Simulation summary

Formula, Space group, Functional, Result
AlHgSCl, P3m1, HSE06 hybrid DFT, theoretical smallest direct gap 2.557 eV
Cd2Pb4TeSSe4, C2, MS-PBEl, formation energy -0.42 eV/atom